Simulation summary

Within PBEsol on r²SCAN geometries, the model's 2 W atoms bonded to ten W and one O in the electrode in a stack of W(110)/a-Al2O3/W(110) (remark: atoms' shifts narrowly missed their lab check; one small model of the interface; the stack has a lower, rebuilt form) is found to have a mean initial-state W 4f binding-energy shift (relative to the mean line inside the electrode) of 0.18 eV, a lowest initial-state W 4f binding-energy shift (relative to the mean line inside the electrode) of 0.15 eV and a highest initial-state W 4f binding-energy shift (relative to the mean line inside the electrode) of 0.21 eV.